gas-phase dissociative electron attachment e⁻ + TaCl2(OMe) → TaCl2⁻ + OCH3 / PBE0-D3(BJ)//ωB97X-D3(BJ) (remark: not checked against measurements; a ground state's spin is unsure) / minimum energy thermochemically required for the reaction at 0 K: 3.48 eV
the aqueous conversion of [Ni(C2H5O7P2)(H2O)4]⁻ (octahedral, triplet, ligand bound by 2 phosphoryl O, protonated at alcohol O and phosphoryl O) to [Ni(C2H5O7P2)(H2O)3]⁻ (octahedral, triplet, ligand bound by 3 phosphoryl O, protonated at alcohol O and phosphoryl O), balanced by liquid water; ligand, in any protonation state: 1-hydroxyethane-1,1-diphosphonate / LC-ωPBE-D3(BJ)/SMD//B3LYP-D4 with no outer waters (remark: not checked against measurements) / ΔG° at 25 °C: 0.7 kJ/mol
bare Si(100), with buckled dimers (p(2×2)), surface Si atom (bonded to 3 Si, and to N of the adsorbate; 0.4 Å below the adsorbate-free surface's top heavy atom; one of 2 alike) beside intact adsorbed Ti(NMe2)4, coverage 0.85 per nm² / HSE06 ΔSCF on r2SCAN+rVV10 geometries (remark: its lab check passed, but had no case like this; partly dissociated, with a bond stretched by over 18%) / Si 2p3/2 core ionization energy (relative to the vacuum level of the surface with no adsorbate, calibrated using one experimental peak): 104.76 eV / E$_B$(Si 2p3/2) − E$_B$(substrate Si 2p3/2): 0.47 eV
a Si dangling bond (backed by three O) near the interface of SiO2 on Si(111), 4.8 Å into the amorphous SiO2 from interface 2 / HSE06 hybrid DFT (remark: one site in one model; this method missed its lab check) / mass-weighted distortion ΔQ (+1/0): 3.9 amu^½ Å
amorphous GaZnO_x (Ga/Zn = 1/5), Zn atom (bonded to 3 O; 2.57 Å from the defect) at interstitial H (charge -1; as a hydroxyl; nearest metals Zn at 2.4 Å, Zn at 2.4 Å, Zn at 2.6 Å, Zn at 2.6 Å and Zn at 3.3 Å) / HSE06 on r2SCAN geometries (remark: such values missed their lab check; a learned potential made the glass; it may ionize in a larger cell; metals trap two of the electrons, and in HSE06 such forms are almost never as stable as charge +1; includes a lasting rearrangement of the glass) / ⁶⁷Zn quadrupolar coupling constant C_Q: 55.8 MHz
a vacancy of S beside a vacancy of S in the same plane in free-standing monolayer MoSSe (Janus 2H) / HSE06 hybrid DFT (remark: the same atoms are lower as another defect; such values missed their lab check) / charge-state transition level (0/-1) referenced to the VBM: 1.58 eV / charge-state transition level (0/-1) under the CBM: 0.53 eV / ε(0/-1) − E$_{vac}$: -4.49 eV
Pt in Fm-3m, No. 225, under (110)[001] shear, all other stress components relaxed / r2SCAN meta-GGA (remark: a lower, probably false magnetic state was set aside) / lowest vibrational frequency of a small supercell strained 3.5% in shear (rigid translations removed, imaginary shown as negative): 1.91 THz
IrF$_5$_ads + AlH$_3$F_ads → IrHF$_5$_ads + AlH$_2$F_ads over Ir(111) / rev-vdW-DF2 (remark: this method puts whole depositions too far uphill; a bond is so stretched that an adsorbate may be little more than its pieces) / ΔE$_{rxn}$ (species adsorbed separately): 0.65 eV